Computed values

At the HISS level, the (100) face of Ba-Rh-Zn compound BaRh2Zn2 (space group I4/mmm) (t_film = 6.7 Å) shows a vacuum work function of 3.44 eV.